MoTa3W2 [P4/mmm] by SCAN+rVV10 => density of states within about 0.2 eV of the Fermi level 0.710 states/eV per atom
Ag2Al2La [I4/mmm], (1 0 0) slab, 6.7 Å thin film by HSE06 => density of states within about 0.2 eV of the Fermi level 0.561 states/eV per atom
CoFe2Mn2 [R3m], (11-20) slab, 7.3 Å thin film by PBEsol (remark: doubtful) => density of states within about 0.2 eV of the Fermi level 1.397 states/eV per atom, spin polarisation near the Fermi level -9.91 %, largest spin moment on one atom 2.922 μB
AuTa, (101)-oriented film, thickness ≈ 8 Å, indexed as {221} in the underlying cubic cell by PBEsol => density of states within about 0.2 eV of the Fermi level 0.652 states/eV per atom
C5NbZr5 [C2/m], (1 0 0) slab, 4.9 Å thin film by HSE06 => density of states within about 0.2 eV of the Fermi level 0.394 states/eV per atom
Au2PdSb2Sn2 [C2/m], (1 1 0) slab, 11.8 Å thin film by PBEsol => density of states within about 0.2 eV of the Fermi level 0.384 states/eV per atom
BaFeSi3, (100)-oriented film, around 8 Å in thickness, indices relative to the ordered structure's axes, outermost Fe exchanged for Co by vdW-DF-cx => density of states within about 0.2 eV of the Fermi level 0.667 states/eV per atom
LaPd2Sn2 [C2/m], (010) surface, 6.8 Å film by r²SCAN => density of states within about 0.2 eV of the Fermi level 0.643 states/eV per atom
Pd3S [Cmcm], (1 0 0) slab, 3.7 Å thin film by PBEsol => density of states within about 0.2 eV of the Fermi level 0.954 states/eV per atom
PtS6SnTa [Cm], free-standing 2D crystal, 1 layer thick by SOGGA => density of states within about 0.2 eV of the Fermi level 0.395 states/eV per atom
Fe5Ni, (010) film, about 15 Å thick ({110} on the underlying cubic axes), with Ru for the outermost Fe by PBEsol (remark: doubtful) => density of states within about 0.2 eV of the Fermi level 1.560 states/eV per atom, spin polarisation near the Fermi level 4.75 %, largest spin moment on one atom 1.597 μB
AgGeSc [P-62m], (10-10) slab, 19.7 Å thin film by PBEsol => density of states within about 0.2 eV of the Fermi level 0.336 states/eV per atom
PPdTi [Pnma], (0 0 1) slab, 3.6 Å thin film by MS-B86bl => density of states within about 0.2 eV of the Fermi level 0.871 states/eV per atom
Ca2YGa6 [P6/mmm], (10-10) surface, 12.7 Å film by WC (remark: doubtful) => density of states within about 0.2 eV of the Fermi level 0.483 states/eV per atom
MoMnFeAl [F-43m], (110) surface, 4.1 Å film by PBEsol+SOC => density of states within about 0.2 eV of the Fermi level 1.170 states/eV per atom, largest spin moment on one atom 2.334 μB, largest orbital moment on one atom, in size 0.037 μB
YRuSb2 [P4/nmm] by PBEsol => density of states within about 0.2 eV of the Fermi level 0.410 states/eV per atom, shear modulus (Hill average) 49.81 GPa, Young's modulus (Hill average) 126.1 GPa, elastic constant C11 161.4 GPa, elastic constant C12 80.95 GPa, elastic constant C13 52.08 GPa
AlMg3Pt2Y3 [P-62m], (10-10) slab, 19.3 Å thin film by r²SCAN (remark: doubtful) => density of states within about 0.2 eV of the Fermi level 0.699 states/eV per atom
La6NbO12 [R-3], (10-11) slab, 13.2 Å thin film by HSE06 => density of states within about 0.2 eV of the Fermi level 0.297 states/eV per atom
Au2Gd2Sn [P4/mbm] by HSE06 => density of states within about 0.2 eV of the Fermi level 0.364 states/eV per atom, spin polarisation near the Fermi level -3.33 %, largest spin moment on one atom 7.121 μB
MoNb5 [P4/mmm] by HISS => density of states within about 0.2 eV of the Fermi level 0.967 states/eV per atom
HgSb2, (110)-oriented film, thickness ~10 Å, Bi replacing the outermost Sb atoms by PBEsol => density of states within about 0.2 eV of the Fermi level 0.594 states/eV per atom
Ni4PdSc5 [P4/mmm], (1 1 0) slab, 6.7 Å thin film by AM05 (remark: doubtful) => density of states within about 0.2 eV of the Fermi level 0.726 states/eV per atom
N5Zr4 [C2/m], (0 0 1) slab, 13.6 Å thin film by r2SCAN+rVV10 => density of states within about 0.2 eV of the Fermi level 0.210 states/eV per atom
AgAuPdSc [I-4m2], (1 0 0) slab, 4.0 Å thin film by PBEsol (remark: doubtful) => density of states within about 0.2 eV of the Fermi level 0.541 states/eV per atom
Ba4AsP [P4/mmm], (101) surface, 13.2 Å film by PBEsol => density of states within about 0.2 eV of the Fermi level 0.885 states/eV per atom
Ca4InPd [C2/c], (0 0 1) slab, 11.2 Å thin film by r²SCAN => density of states within about 0.2 eV of the Fermi level 0.556 states/eV per atom
GeSeTe [Pmm2], free-standing 2D crystal, thickness of 5 layers by rVV10 => density of states within about 0.2 eV of the Fermi level 0.396 states/eV per atom
In2Ni [Fddd], (0 1 0) slab, 4.7 Å thin film by r2SCAN+rVV10 => density of states within about 0.2 eV of the Fermi level 0.665 states/eV per atom
AsAuC2Mn4 [P-6m2] by r²SCAN => density of states within about 0.2 eV of the Fermi level 0.386 states/eV per atom, spin polarisation near the Fermi level -6.83 %, largest spin moment on one atom 2.748 μB
RuNi4Ga5 [P4/mmm], (110) surface, 6.2 Å film by HSE06 => density of states within about 0.2 eV of the Fermi level 0.371 states/eV per atom
Cr4Mo [I4/m] by r2SCAN+rVV10 => density of states within about 0.2 eV of the Fermi level 0.642 states/eV per atom
MoV [Pm-3m] by LDA (VWN) => density of states within about 0.2 eV of the Fermi level 0.672 states/eV per atom, mean Fermi velocity 6.813 10⁵ m/s